First-principles data

LaSO in Cmce, (110) surface, 10.7 Å film
functional: PBEsol
electron affinity: 1.78 eV

orthorhombic BP in Fmm2, freestanding sheet, 5 layers
functional: r2SCAN+rVV10
electron affinity: 4.57 eV

In2AlP3 in I-4m2, (100) surface, 6.1 Å film
functional: PW91
electron affinity: 4.69 eV

rhombohedral BN, freestanding sheet, 2 layers
functional: LDA
remark: doubtful
electron affinity: 2.03 eV
expt.: BN (cubic, F-43m): electron affinity = -0.3 eV

PtPdSe<sub>2</sub>S<sub>2</sub>, freestanding sheet
functional: MS2
remark: doubtful
electron affinity: 4.17 eV

MoSeTe in P-3m1, sheet, 1 layer
functional: RPBE
remark: doubtful
electron affinity: 3.28 eV

orthorhombic ordered W<sub>0.5</sub>Mo<sub>0.5</sub>Se<sub>2</sub> in Pmmn, freestanding sheet, 2 layers
functional: HSE06@PBE
electron affinity: 3.49 eV

(0 1 0) monoclinic ordered GaAs<sub>0.5</sub>P<sub>0.5</sub> surface in Cm, 11.7 Å film
functional: PBE+D3(BJ)
electron affinity: 3.90 eV

(0 1 0) monoclinic AlBN<sub>2</sub> surface in Cm, 8.2 Å film
functional: LAK
electron affinity: 2.58 eV

(0 1 0) monoclinic HfO<sub>2</sub> surface, 10.3 Å film
functional: HSE06
remark: doubtful: the cell's symmetry or starting geometry may have kept it from a lower structure
electron affinity: 1.63 eV
expt.: HfO2 (phase not stated): electron affinity = 2.7 eV

ordered CrI<sub>0.5</sub>Cl<sub>2.5</sub>, freestanding sheet
functional: r2SCAN
remark: doubtful
electron affinity: 5.11 eV

2H β-GaSe, freestanding sheet, 1 layer
functional: PBE0@PBE
electron affinity: 3.10 eV
expt.: GaSe (phase not stated): electron affinity = 3.35 eV

monoclinic ordered SnS<sub>0.5</sub>Se<sub>0.5</sub> in P2<sub>1</sub>/m, freestanding sheet, 2 layers
functional: r2SCAN+rVV10
electron affinity: 3.58 eV

Ba2LaNbO6 in C2/m, (010) surface, 12.3 Å film
functional: PBE
electron affinity: 2.46 eV

rhombohedral Bi<sub>2</sub>Te<sub>2</sub>Se in R-3m, freestanding sheet, 2 layers
functional: PBE+D3(BJ)
electron affinity: 4.59 eV

(1 0 0) alpha-cristobalite SiO<sub>2</sub> surface, 7.5 Å film
functional: PBEsol
electron affinity: 2.47 eV
expt.: SiO2 (phase not stated): electron affinity = 0.9 eV